[transition-state theory on rev-vdW-DF2//r²SCAN+rVV10] amorphous SiO2 with 4.1×10¹⁴ OH/cm², reaction O-H* + Hf(MeCp)2Me(OMe) → O-Hf(MeCp)2Me* + MeOH (Hf(MeCp)2Me(OMe) = methoxo(methyl)bis(methylcyclopentadienyl)hafnium) at a full inhibitor layer of trimethoxy(propyl)silane (bound by Si(nPr)(OMe)3 + H* → SiC5H13O2* + CH4O; 2.8 per nm²), less one molecule per cell,, 1.45 nm² supercell, gas pressure 10 Pa (remark: not checked against measurements; one patch of a glass that a learned potential made; the slab has a lower form; with estimated vibrations): Arrhenius activation energy E_a with the adsorbed state as initial state, T = 250 °C = 0.91 eV, log10 of the forward rate constant from the adsorbed state (s⁻¹) at 250 °C = 1.4, log10 of the reaction probability at 250 °C = -11.0